Simulation summary

Crystal & Space group & System & Method & Remark & Result \\
\hline
Cu$_{5}$Ir & Cmmm, no. 65 & - & DFT (PBEsol) & - & density of electronic states g(E) within roughly 0.2 eV on either side of the Fermi level 0.518 states/eV per atom \\
Pd4Cu3Sn2 & C2/m & -2% biaxial strain in the (100) plane & r2SCAN meta-GGA & - & density of electronic states g(E) within roughly 0.2 eV on either side of the Fermi level 0.277 states/eV per atom; strain energy 9.032 meV per atom; avg. in-plane stress (+ = tension) -4.750 GPa \\
B2 MoW & - & - & PBEsol+SOC & - & density of electronic states g(E) within roughly 0.2 eV on either side of the Fermi level 0.512 states/eV per atom \\
CsIn2P & I41/amd & - & SOGGA11 & - & density of electronic states g(E) within roughly 0.2 eV on either side of the Fermi level 0.661 states/eV per atom \\
Re2S2SeTe & - & sheet, on the lattice of W2S2SeTe & DFT (PBEsol) & - & density of electronic states g(E) within roughly 0.2 eV on either side of the Fermi level 0.350 states/eV per atom \\
AgAl$_{6}$PtRu$_{2}$ & Amm2, no. 38 & - & r2SCAN meta-GGA & - & density of electronic states g(E) within roughly 0.2 eV on either side of the Fermi level 0.133 states/eV per atom \\
Co$_{2}$NiPt$_{6}$ & Fmmm, no. 69 & - & DFT (PBEsol) & - & density of electronic states g(E) within roughly 0.2 eV on either side of the Fermi level 0.984 states/eV per atom; near-E$_{F}$ spin polarization -44.58 %; highest spin magnetic moment among all atomic sites 1.982 Bohr magnetons \\
Pd7Al & I4/mmm & -1.6% biaxial strain in the (001) plane & r2SCAN meta-GGA & - & density of electronic states g(E) within roughly 0.2 eV on either side of the Fermi level 1.016 states/eV per atom; avg. in-plane stress (+ = tension) -2.933 GPa \\
Cd$_{2}$S$_{2}$SeSn & I4mm, no. 107 & +1.5% biaxial strain in the (110) plane, other dimensions held & SCAN+rVV10 & - & density of electronic states g(E) within roughly 0.2 eV on either side of the Fermi level 0.122 states/eV per atom \\
Co$_{4}$Cu & R$\bar{3}$m, no. 166 & - & DFT (PBEsol) & - & density of electronic states g(E) within roughly 0.2 eV on either side of the Fermi level 0.914 states/eV per atom; near-E$_{F}$ spin polarization -64.61 %; highest spin magnetic moment among all atomic sites 1.644 Bohr magnetons \\
Pd$_{2}$PtV$_{3}$ & P4/mmm, no. 123 & +2.4% uniaxial strain along [110], other dimensions held & HSE06 hybrid DFT & - & density of electronic states g(E) within roughly 0.2 eV on either side of the Fermi level 0.566 states/eV per atom; strain energy 7.977 meV per atom; longitudinal stress in uniaxial tension (+) or compression (−) 7.567 GPa \\
FeHf$_{4}$Ir$_{3}$ & I4/mmm, no. 139 & - & BLYP+SOC & - & density of electronic states g(E) within roughly 0.2 eV on either side of the Fermi level 0.711 states/eV per atom; highest spin magnetic moment among all atomic sites 1.387 Bohr magnetons; maximum absolute local orbital moment 0.034 Bohr magnetons \\
Au$_{2}$SrZn$_{2}$ & P4/nmm, no. 129 & - & DFT-LDA & doubtful: it relaxed to a cell whose proportions differ from the given one's by over 8% & density of electronic states g(E) within roughly 0.2 eV on either side of the Fermi level 0.486 states/eV per atom \\
TiMoTaC3 & P3m1 & -3% uniaxial strain along [0001] & HSEsol & - & density of electronic states g(E) within roughly 0.2 eV on either side of the Fermi level 0.261 states/eV per atom \\
TaNb3Pd2Si4 & Cm & - & HSE06 hybrid DFT & - & density of electronic states g(E) within roughly 0.2 eV on either side of the Fermi level 0.223 states/eV per atom \\
HfSi$_{4}$TaW$_{2}$ & Pmmm, no. 47 & - & r2SCAN+SOC & - & density of electronic states g(E) within roughly 0.2 eV on either side of the Fermi level 0.483 states/eV per atom \\